When the reaction Ru(EtCp)2 → C14H17Ru* + H* (by C-H scission; Ru(EtCp)2 = bis(ethylcyclopentadienyl)ruthenium) at a full inhibitor layer of 1,2-ethanedithiol (bound by ethanedithiol → C2H5S2* + ½ H2; 3.2 per nm²), less one molecule per cell, on bare Ru(0001) (1.57 nm² cell) is calculated with optB88-vdW//r2SCAN+rVV10 (remark: not checked against measurements), the apparent barrier (transition state vs. separated reactants) is -0.56 eV, the transition-state energy relative to the adsorbed state is 0.85 eV, the E_TS(inhibited) − E_TS(uninhibited), each at its best site is 1.11 eV and the final-state energy with products adsorbed, relative to reactants at infinite separation is -1.24 eV.
When the gas-phase ion-pair formation e⁻ + AlCl2(dmp) → AlCl2⁻ + dmp⁺ (rearranged) + e⁻ (dmp: 3-dimethylaminopropyl) is calculated with PBE0-D3(BJ)//ωB97X-D3(BJ) (remark: not checked against measurements), the thermochemical onset at 0 K is 7.41 eV.
When a surface W atom (bonded to 10 W, and to Zn of the adsorbate; level with the adsorbate-free surface's top heavy atom; one of 3 alike) beside reacted ZnEt2 (split into C2H5Zn (on W) and C2H5 (on W)) on bare W(110) (coverage 0.88 per nm²) is calculated with PBEsol ΔSCF on r2SCAN+rVV10 geometries (remark: its lab check passed, but had no case like this; other products may be lower), the W 4f7/2 binding energy (referenced to the Fermi level, calibrated to one measured line) is 31.10 eV and the tungsten 4f7/2 core-electron binding energy shift (ΔCEBE) from the same level in the substrate is -0.29 eV.
We ran r2SCAN-D4//ωB97X-D3(BJ) on the gas-phase dissociative ionization e⁻ + BCl2(OPh) → BCl2⁺ + OPh + 2 e⁻ (remark: not checked against measurements) and found that its thermochemical onset at 0 K is 12.06 eV.
When the aqueous conversion of [BiCl2(H2O)6]⁺ (dodecahedral, singlet) to [BiCl2(H2O)3]⁺ (square pyramidal, singlet) (any H2O consumed or released counted as liquid water) is calculated with ωB97M-V/SMD//B3LYP-D4 with no outer waters (remark: not checked against measurements), the change in standard Gibbs free energy at 25 °C is -3.4 kJ/mol.
We ran PBE0-D3(BJ) on gaseous NCl2 and found that its r(N-Cl) between the central atom and the ligand is 1.685 Å, its IAO partial charge of the central N atom is -0.32 e and its q_Bader(N), central atom is -0.24 e.
We ran HSE06 + transition-state theory with a kT/h prefactor on a Si dangling bond (backed by three C) near the interface of SiO2 on the polar faces of 4H-SiC (model 3) (0.6 Å into the 4H-SiC from interface 1, the Si face, (0001), of 4H-SiC against SiO2, total charge +1, reaction: Si-H → bare Si + H in a nearby bond) (remark: one path at one site in one model; the bonds that change differ from those named; this method missed its lab check) and found that its log10 k_r (s⁻¹, ZPE-corrected, T = 125 °C) is 2.3 and its log10 k_r (s⁻¹, ZPE-corrected, T = 400 °C) is 6.9.
When off-center C on Al's site in Mo3Al (space group Pm-3n) is calculated with r2SCAN + defect scattering theory (remark: not checked against measurements; another form has nearly the same energy), the residual resistivity per atomic percent in the dilute limit is 14.7 μΩ cm per at.%.
When an In atom (bonded to 5 O; 2.98 Å from the defect) at interstitial H (charge -1; as a hydroxyl; nearest metals Zn at 2.0 Å, In at 2.4 Å, In at 2.7 Å, In at 2.7 Å and In at 3.0 Å) in a-In-Zn-O (cation ratio In:Zn = 1:1) is calculated with r²SCAN (remark: such values missed their lab check, which had only other elements; a learned potential made the glass; metals trap two of the electrons, and in HSE06 such forms are almost never as stable as charge +1), the quadrupole coupling constant C_Q of ¹¹⁵In is 164 MHz and the quadrupolar asymmetry is 0.36.
When the reaction Si-F + HCl → Si-Cl + HF of one molecule with one Si-F bond in FSG (SiOF) with 7 at.% F (modeled as Si₃₆F₈O₆₈) (at one 1.58 Å bond picked as typical, with the attacked Si bonded to F at 1.58, O at 1.60, O at 1.60 and O at 1.63 Å, and the leaving F to 1 Si, in the product) is calculated with r2SCAN+rVV10 (remark: the glass is a bond-switching model), the Bader charge on the attacked Si atom is 3.20 e and the q_Bader(Cl of the molecule) is -0.74 e.
When the reaction N-H* + Si3H8 → N-SiH2(SiH3)* + SiH4 on a-Si₃N₄ slab terminated by NH₂ (4.3 nm⁻²) and NH (4.3 nm⁻²) (10 Pa gas pressure, 1.16 nm² cell) is calculated with transition-state theory on r2SCAN+rVV10 (remark: this method missed its lab check on sticking probabilities; its edge-sharing tetrahedra may be unusually reactive; one patch of a glass that a learned potential made; other bonds change too; the saddle may be that of another motion; the slab has a lower form), the Arrhenius activation energy of the reaction from the adsorbed state at 250 °C is 1.20 eV, the log10 of the pre-exponential factor for the reaction from the adsorbed state in s⁻¹ at 250 °C is 12.6, the decadic logarithm of the rate coefficient in s⁻¹ for reaction out of the adsorbed state at 250 °C is 1.0, the base-10 logarithm of the reverse rate coefficient in s⁻¹ at 250 °C is -4.5 and the log10 of the reactive uptake coefficient at 250 °C is -11.3.
We ran r2SCAN ΔSCF on r2SCAN+rVV10 geometries on an F atom (bonded to 3 Mo of the surface) of reacted SiF4 (split into F3Si (on Mo) and F (on Mo)) on adsorbate-free Mo (110) facet (adsorbate coverage of 0.89 per nm²) (remark: its lab check passed, but had no case like this; other products may be lower) and found that its F 1s binding energy (referenced to the Fermi level, calibrated to one measured line) is 684.65 eV.